Simulation summary

| formula | system | theory | remark | result |
|---|---|---|---|---|
| a-SiCN:H with 39 at.% H (modeled as Si<sub>36</sub>N<sub>22</sub>C<sub>28</sub>H<sub>54</sub>) | reaction Si-H + HCl → Si-Cl + H2 of one molecule with one Si-H bond, at one 1.5 Å bond picked for a low transition state, with the attacked Si bonded to 1 H, 2 N and 1 C, and the leaving H to 1 Si, with the molecule beside it, before it reacts | r2SCAN+rVV10 | the glass is a bond-switching model | attacked-Si Bader charge 2.94 e; AIM charge on the departing hydrogen atom -0.64 e; atoms-in-molecules (AIM) net charge of the molecule's chlorine -0.45 e; transferred-H Bader charge 0.34 e |
| Si<sub>44</sub>N<sub>62</sub>H<sub>26</sub> supercell representing amorphous SiN:H with 20 at% H | reaction Si-N + CH3OH → Si-OCH3 + H-N of one molecule with one Si-N bond, at one 1.76 Å bond picked as typical, with the attacked Si bonded to 4 N, and the leaving N to 1 H and 2 Si at angles of 103° and 121° to the bond, in the product | r2SCAN+rVV10 | the glass is a bond-switching model; the attacked bond doesn't fully break | attacked-Si Bader charge 3.10 e; AIM charge on the departing nitrogen atom -1.79 e; atoms-in-molecules (AIM) net charge of the molecule's oxygen -1.37 e; transferred-H Bader charge 0.47 e |
| organosilica glass (SiCOH) with equimolar CH3 and Si (model composition Si<sub>22</sub>C<sub>22</sub>O<sub>33</sub>H<sub>66</sub>) | reaction Si-CH3 + HF → Si-F + CH4 of one molecule with one Si-CH3 bond, pre-reaction complex at one representative 1.84 Å Si–C bond, attacked Si coordinated by 3 O and 1 C, leaving C by 3 H and 1 Si at 110°, 111° and 113° to that bond | r2SCAN+rVV10 | the glass is a bond-switching model | attacked-Si Bader charge 3.15 e; AIM charge on the departing carbon atom -0.74 e; atoms-in-molecules (AIM) net charge of the molecule's fluorine -0.79 e; transferred-H Bader charge 0.74 e |
| amorphous SiOₓ with x = 1.5 (modelled as Si44O66) | reaction Si-O + HF → Si-F + H-O of one molecule with one Si-O bond, at one 1.65 Å bond picked for a low product, with the attacked Si bonded to 2 O and 2 Si, and the leaving O to 2 Si at an angle of 153° to the bond, before the molecule comes | r2SCAN+rVV10 | the glass is a bond-switching model | attacked-Si Bader charge 1.64 e; AIM charge on the departing oxygen atom -1.64 e |
| Si<sub>27</sub>C<sub>18</sub>O<sub>45</sub>H<sub>54</sub> supercell representing low-k OSG (SiCOH) with 2 terminal methyls per 3 Si | reaction Si-CH3 + HF → Si-F + CH4 of one molecule with one Si-CH3 bond, activated complex formed at one 1.83 Å bond taken as typical, where the attacked silicon bonds to 3 O and 1 C and the departing carbon to 3 H and 1 Si, making angles of 110°, 110° and 113° with the bond | r2SCAN+rVV10 | the glass is a bond-switching model | attacked-Si Bader charge 3.22 e; AIM charge on the departing carbon atom -0.76 e; atoms-in-molecules (AIM) net charge of the molecule's fluorine -0.79 e; transferred-H Bader charge 0.43 e |
| a-SiOCN containing 11 at.% H (Si<sub>40</sub>O<sub>40</sub>N<sub>18</sub>C<sub>10</sub>H<sub>14</sub> cell) | reaction Si-O + HF → Si-F + H-O of one molecule with one Si-O bond, at one 1.65 Å bond picked for a low transition state, with the attacked Si bonded to 1 O, 2 N and 1 C, and the leaving O to 2 Si at an angle of 121° to the bond, in the product | r2SCAN+rVV10 | the glass is a bond-switching model | attacked-Si Bader charge 3.04 e; AIM charge on the departing oxygen atom -1.46 e; atoms-in-molecules (AIM) net charge of the molecule's fluorine -0.86 e; transferred-H Bader charge 0.67 e |
| amorphous Si3N4 | reaction Si-N + H2 → Si-H + H-N of one molecule with one Si-N bond, at one 1.74 Å bond picked as typical, with the attacked Si bonded to 4 N, and the leaving N to 3 Si at angles of 109° and 130° to the bond, in the product | r2SCAN+rVV10 | a learned potential made the glass; the attacked bond doesn't fully break | attacked-Si Bader charge 3.03 e; AIM charge on the departing nitrogen atom -1.99 e; net Bader charge on the reacting molecule's attacking H -0.70 e; transferred-H Bader charge 0.42 e |
| Si<sub>32</sub>C<sub>16</sub>O<sub>48</sub>H<sub>32</sub> model of organosilicate glass (SiCOH) in which one bridge in four is CH<sub>2</sub> | reaction Si-C + HF → Si-F + H-C of one molecule with one Si-C bond, at one 1.87 Å bond picked for a low product, with the attacked Si bonded to 2 O and 2 C, and the leaving C to 2 H and 2 Si at angles of 107°, 111° and 116° to the bond, at the transition state | r2SCAN+rVV10 | the glass is a bond-switching model | attacked-Si Bader charge 3.06 e; AIM charge on the departing carbon atom -1.31 e; atoms-in-molecules (AIM) net charge of the molecule's fluorine -0.80 e; transferred-H Bader charge 0.42 e |
| SiO<sub>2</sub> with an amorphous structure | reaction Si-O + HCl → Si-Cl + H-O of one molecule with one Si-O bond, with the unreacted molecule near a typical 1.62 Å bond between the Si to be attacked (4 O neighbors) and the leaving O (2 Si neighbors, bond angle 142°) | r2SCAN+rVV10 | a learned potential made the glass | attacked-Si Bader charge 3.25 e; AIM charge on the departing oxygen atom -1.64 e; atoms-in-molecules (AIM) net charge of the molecule's chlorine -0.35 e; transferred-H Bader charge 0.34 e |
| Si<sub>4</sub>O<sub>5</sub>N<sub>2</sub> with an amorphous structure | reaction Si-N + HF → Si-F + H-N of one molecule with one Si-N bond, at one 1.71 Å bond picked as typical, with the attacked Si bonded to 1 O and 3 N, and the leaving N to 3 Si at angles of 113° and 119° to the bond, with the molecule beside it, before it reacts | r2SCAN+rVV10 | a learned potential made the glass | attacked-Si Bader charge 3.13 e; AIM charge on the departing nitrogen atom -2.32 e; atoms-in-molecules (AIM) net charge of the molecule's fluorine -0.80 e; transferred-H Bader charge 0.76 e |
| hydrogenated amorphous silicon carbide (SiC:H) with 42% H (modelled as Si40C44H60) | reaction Si-Si + H2 → Si-H + H-Si of one molecule with one Si-Si bond, at one 2.28 Å bond picked as typical, with the attacked Si bonded to 2 C and 2 Si, and the leaving Si to 3 C and 1 Si at angles of 103°, 112° and 117° to the bond, before the molecule comes | r2SCAN+rVV10 | the glass is a bond-switching model | attacked-Si Bader charge 1.65 e; AIM charge on the departing silicon atom 1.74 e |
| a-Si:H (10% H, H<sub>12</sub>Si<sub>108</sub> cell) | reaction Si-H + HF → Si-F + H2 of one molecule with one Si-H bond, at one 1.49 Å bond picked as typical, with the attacked Si bonded to 2 H and 2 Si, and the leaving H to 1 Si, at the transition state | r2SCAN+rVV10 | a learned potential made the glass | attacked-Si Bader charge 1.14 e; AIM charge on the departing hydrogen atom -0.49 e; atoms-in-molecules (AIM) net charge of the molecule's fluorine -0.78 e; transferred-H Bader charge 0.44 e |
| BPSG (Si<sub>28</sub>B<sub>6</sub>P<sub>4</sub>O<sub>75</sub> model, Si:B:P = 14:3:2) | reaction Si-O + H2O → Si-OH + H-O of one molecule with one Si-O bond, at the top of the reaction barrier for one typical 1.62 Å bond, first shell of attacked Si: 4 O, of departing O: 2 Si, starting angle at O 143° | r2SCAN+rVV10 | the glass is a bond-switching model | attacked-Si Bader charge 3.26 e; AIM charge on the departing oxygen atom -1.53 e; atoms-in-molecules (AIM) net charge of the molecule's oxygen -1.42 e; transferred-H Bader charge 0.69 e |
| organosilicate glass (SiCOH) with one methyl group to three Si (modelled as Si30C10O55H30) | reaction Si-CH3 + H2 → Si-H + CH4 of one molecule with one Si-CH3 bond, at one 1.83 Å bond picked as typical, with the attacked Si bonded to 3 O and 1 C, and the leaving C to 3 H and 1 Si at angles of 109°, 111° and 113° to the bond, with the molecule beside it, before it reacts | r2SCAN+rVV10 | the glass is a bond-switching model | attacked-Si Bader charge 3.15 e; AIM charge on the departing carbon atom -0.76 e; net Bader charge on the reacting molecule's attacking H -0.01 e; transferred-H Bader charge 0.01 e |
| non-crystalline silicon oxycarbide containing 9 atom % C but no H (simulation cell Si<sub>42</sub>C<sub>10</sub>O<sub>64</sub>) | reaction Si-O + HF → Si-F + H-O of one molecule with one Si-O bond, at one 1.68 Å bond picked for a low product, with the attacked Si bonded to 3 O and 1 C, and the leaving O to 2 Si at an angle of 125° to the bond, before the molecule comes | r2SCAN+rVV10 | the glass is a bond-switching model | attacked-Si Bader charge 3.14 e; AIM charge on the departing oxygen atom -1.61 e |
| a-SiCN:H with 21 at.% H (modeled as Si<sub>46</sub>N<sub>32</sub>C<sub>26</sub>H<sub>28</sub>) | reaction Si-H + H2O → Si-OH + H2 of one molecule with one Si-H bond, at one 1.48 Å bond picked as typical, with the attacked Si bonded to 1 H, 1 N and 2 C, and the leaving H to 1 Si, with the molecule beside it, before it reacts | r2SCAN+rVV10 | the glass is a bond-switching model | attacked-Si Bader charge 2.78 e; AIM charge on the departing hydrogen atom -0.67 e; atoms-in-molecules (AIM) net charge of the molecule's oxygen -1.26 e; transferred-H Bader charge 0.62 e |